{"formula": "N2H4 adsorbed on Ru(10-15) precovered with 1.2 dmbd per nm²", "case": "1.69 nm² cell, dmbd: 2,3-dimethylbutadiene", "xc": "RPBE//rev-vdW-DF2", "remark": "the same calculation in rev-vdW-DF2 missed its lab check on clean surfaces; the clean surface's cell may differ in width", "coverage-induced change in adsorption energy from the clean surface (positive if weaker) [eV]": 0.21}
{"formula": "WOF3 adsorbed on Si-terminated tetragonal WSi2(112) precovered with 12.9 O per nm²", "case": "1.24 nm² cell", "xc": "optB88-vdW//rev-vdW-DF2", "remark": "the same calculation in rev-vdW-DF2 missed its lab check on clean surfaces; the surface itself rearranges; the layer rearranges into a higher form than its reference, and a lower one may exist; an adsorbed state may be short-lived; may include a further rebuilding of the surface", "coverage-induced change in adsorption energy from the clean surface (positive if weaker) [eV]": 1.60}
{"formula": "SiH2I* on NbSi2(10-12) (Si-terminated) with 6.5 Br per nm² pre-adsorbed", "case": "1.53 nm² of surface per periodic cell", "xc": "RPBE//rev-vdW-DF2", "remark": "the same calculation in rev-vdW-DF2 missed its lab check on clean surfaces; the surface itself rearranges; the layer rearranges into a higher form than its reference, and a lower one may exist; a bond is so stretched that an adsorbate may be little more than its pieces; the clean surface was searched harder than the layer", "coverage-induced change in adsorption energy from the clean surface (positive if weaker) [eV]": 1.54}
{"formula": "Ru(dmbd)(CO)3 adsorbed on Al-terminated RuAl(100) precovered with 1.2 dmbd per nm²", "case": "1.61 nm² cell, dmbd: 2,3-dimethylbutadiene", "xc": "r2SCAN+rVV10//rev-vdW-DF2", "remark": "the same calculation in rev-vdW-DF2 missed its lab check on clean surfaces; it binds differently on the clean surface", "coverage-induced change in adsorption energy from the clean surface (positive if weaker) [eV]": -0.08}
{"formula": "SiH3N(CH3)2 adsorbed on Si-terminated tetragonal MoSi2(112) precovered with 3.6 (Cp) per nm²", "case": "1.65 nm² of surface per periodic cell", "xc": "rev-vdW-DF2", "remark": "this method missed its lab check on clean surfaces; the search may have missed a lower arrangement of the layer; the clean surface's cell may differ in width; it binds differently on the clean surface", "coverage-induced change in adsorption energy from the clean surface (positive if weaker) [eV]": 0.89}
{"formula": "MoO2(acac)2 adsorbed on Mo(110) precovered with 5.7 CH3 per nm²", "case": "1.75 nm² cell, acac: acetylacetonate", "xc": "RPBE//rev-vdW-DF2", "remark": "the same calculation in rev-vdW-DF2 missed its lab check on clean surfaces; an adsorbed state may be short-lived", "coverage-induced change in adsorption energy from the clean surface (positive if weaker) [eV]": 2.59}
{"formula": "SiH3CH3 adsorbed on Si-terminated MnP-type RhSi(011) (axes b < a < c) precovered with 4.4 CH2CHCH2 per nm²", "case": "1.58 nm² cell", "xc": "RPBE//rev-vdW-DF2", "remark": "the same calculation in rev-vdW-DF2 missed its lab check on clean surfaces; it binds differently on the clean surface", "coverage-induced change in adsorption energy from the clean surface (positive if weaker) [eV]": -0.01}
{"formula": "SiH3SiH2* on CoSi2(111) (Si-terminated) with 9.0 Cl per nm² pre-adsorbed", "case": "1.12 nm² of surface per periodic cell", "xc": "RPBE//rev-vdW-DF2", "remark": "the same calculation in rev-vdW-DF2 missed its lab check on clean surfaces; the layer rearranges into a higher form than its reference, and a lower one may exist; an adsorbed state may be short-lived; a bond is so stretched that an adsorbate may be little more than its pieces; may include a further rebuilding of the surface; the clean surface was searched harder than the layer", "coverage-induced change in adsorption energy from the clean surface (positive if weaker) [eV]": 2.91}
{"formula": "AlH(CH3) on Al/Ir-terminated IrAl(110) with 9.8 preadsorbed F atoms/nm²", "case": "1.02 nm² of surface per periodic cell", "xc": "r2SCAN+rVV10//rev-vdW-DF2", "remark": "the same calculation in rev-vdW-DF2 missed its lab check on clean surfaces; the surface itself rearranges; the layer rearranges into a higher form than its reference, and a lower one may exist; a bond is so stretched that an adsorbate may be little more than its pieces; the layer has a lower arrangement that the search missed; the search may have missed a lower arrangement of the layer; may include a further rebuilding of the surface", "coverage-induced change in adsorption energy from the clean surface (positive if weaker) [eV]": -1.46}
{"formula": "atomic O adsorbed on Rh(111) precovered with 1.9 (MeCp) per nm²", "case": "1.57 nm² of surface per periodic cell", "xc": "rev-vdW-DF2", "remark": "this method missed its lab check on clean surfaces; the clean surface's cell may differ in width", "coverage-induced change in adsorption energy from the clean surface (positive if weaker) [eV]": 0.00}
{"formula": "Ir(cod)Cp adsorbed on Ir(111) precovered with 5.6 NH per nm²", "case": "1.61 nm² cell, cod: 1,5-cyclooctadiene", "xc": "rev-vdW-DF2", "remark": "this method missed its lab check on clean surfaces; the layer has a lower arrangement that the search missed; the search may have missed a lower arrangement of the layer; it binds differently on the clean surface", "coverage-induced change in adsorption energy from the clean surface (positive if weaker) [eV]": 0.19}
{"formula": "SiH2I2* on NiSi2(111) (Si-terminated) with 15.6 Ni per nm² pre-adsorbed", "case": "1.15 nm² of surface per periodic cell", "xc": "RPBE//rev-vdW-DF2", "remark": "the same calculation in rev-vdW-DF2 missed its lab check on clean surfaces; an adsorbed state may be short-lived; it may split as it lands; it binds differently on the clean surface", "coverage-induced change in adsorption energy from the clean surface (positive if weaker) [eV]": -1.54}